[r2SCAN meta-GGA] Cl substituting for Si at the coincidence interface of B20 CoSi(001) with Ti(0001), one solute atom per 1.15 nm², matched at 6:15 surface cells, rotated by 0°, Ti strained by 3.4% and -0.5% (remark: not checked against measurements; an idealized interface, with no sites tried inside the Ti; the partner has distorted; a lower structure may exist; a lower, rearranged form isn't counted; the host has moments that may be an artifact; the interface was relaxed in a higher electronic state; the conductor would break within itself first): free-surface segregation energy from a substitutional site in bulk CoSi (negative if bound) (solute on the Ti fracture surface) = -6.43 eV
[r2SCAN meta-GGA] Co on the Si site at the coincidence interface between B20 CoSi(001) and N-terminated TiN(111), one antisite atom per 1.15 nm², matched at 6:15 surface cells, rotated by 0°, TiN strained by 1.5% and -2.4% (remark: not checked against measurements; an idealized interface, with no sites tried inside the TiN; the host has moments that may be an artifact; the interface was relaxed in a higher electronic state): ΔE_seg^s, bulk CoSi substitutional site → CoSi fracture surface, antisite atom (negative if segregation is favored) = -0.40 eV
[r2SCAN meta-GGA] Co substituting for Si at the coincidence interface of B20 CoSi(001) with Ru(0001), one antisite atom per 0.96 nm², matched at 5:15 surface cells, rotated by 11.6°, Ru strained by 2.5% and -1.4% (remark: not checked against measurements; an idealized interface, with no sites tried inside the Ru; the host has moments that may be an artifact; the interface was relaxed in a higher electronic state; the conductor would break within itself first): free-surface segregation energy from a substitutional site in bulk CoSi (negative if bound) (antisite atom on the Ru fracture surface) = 1.20 eV
[r2SCAN meta-GGA] Al replacing Co at the commensurate interface of B20 CoSi(001) with O-terminated α-quartz SiO2(0001), one solute atom per 1.54 nm², matched at 8:7 surface cells, rotated by 0°, SiO2 strained by 2.9% and 1.8% (remark: not checked against measurements; an idealized interface, with no sites tried inside the SiO2; the partner has distorted; the host has moments that may be an artifact; the interface was relaxed in a higher electronic state; the fracture surfaces are metastable; the conductor would break within itself first; the bare oxygen-rich face may have a lower form): EFS^seg, bulk CoSi substitutional site to CoSi fracture surface (negative if bound) = -3.05 eV
[r2SCAN meta-GGA] S substituting for Si at the coincidence interface of B20 CoSi(001) with Ta-terminated WC-type TaN(0001), one solute atom per 1.54 nm², matched at 8:21 surface cells, rotated by 0°, TaN strained by -0.5% and -1.5% (remark: not checked against measurements; an idealized interface, with no sites tried inside the TaN; the host has moments that may be an artifact; the interface was relaxed in a higher electronic state; the conductor would break within itself first): EFS^seg, bulk CoSi substitutional site to CoSi fracture surface (negative if bound) = -2.52 eV
[r²SCAN+rVV10] S substituting for Co at the coincidence interface of B20 CoSi(001) with two sheets of graphene, one solute atom per 0.77 nm², matched at 4:15 surface cells, rotated by 15°, graphene strained by 0.8% and -3% (remark: not checked against measurements; an idealized interface, with no sites tried inside the graphene; may not be fully relaxed; the host has moments that may be an artifact; the interface was relaxed in a higher electronic state; a lower, rearranged form isn't counted): EFS^seg, bulk CoSi substitutional site to CoSi fracture surface (negative if bound) = -5.49 eV